Computed values

| crystal | symmetry | case | functional | formation energy from the elements [eV per atom] |
|---|---|---|---|---|
| Ag2AlGaO4 (silver aluminum gallium oxide) | #164 | 1:1 superlattice | GGA-PBEsol | -1.69 |